Calculated properties

We ran ωB97M-V//ωB97X-D3(BJ) on cleavage of free C3F6⁺ into CF2CFCF2 and F with the charge retained on the F fragment (parent molecule: hexafluoropropene) (remark: not checked against measurements) and found that its ΔE of dissociation at 0 K is 12.18 eV.

When the decomposition of surface-bound CH3CH2CHC to surface-bound CH3CHCHC and hydrogen adatom on Ru(10-11) is calculated with harmonic transition-state theory on optB88-vdW//rev-vdW-DF2 (remark: the same calculation in rev-vdW-DF2 missed its lab check on barriers), the lg(k_fwd/s⁻¹) at 200 °C is 10.5, the lg(k_fwd/s⁻¹) at 300 °C is 10.9, the lg(k_fwd/s⁻¹) at 400 °C is 11.2 and the log10 of the backward rate constant in site⁻¹ s⁻¹ at 300 °C and unit coverages is 6.6.

We ran r²SCAN+rVV10 on CF2 adsorbed on H-terminated Si(111), with one H on each top Si atom (adsorbed as the whole molecule, 0.87 per square nanometre) (remark: at best metastable, as a reacted form is lower in r2SCAN+rVV10) and found that its shortest nonbonded distance from C of the adsorbed species to H of the substrate surface is 2.51 angstrom and its maximum adsorption-induced C–F bond length change is 0.001 angstrom.

When the C(CHCH3)CHCHCHCH ring adsorbed on Al/Co-terminated CoAl(110) is calculated with r²SCAN+rVV10//rev-vdW-DF2 (remark: the same calculation in rev-vdW-DF2 missed its lab check; the slab's lower magnetic state isn't used), the adsorbate binding energy (negative = attractive) is -2.82 eV and the energy of formation from CH4(g) and H2(g) is 6.53 eV.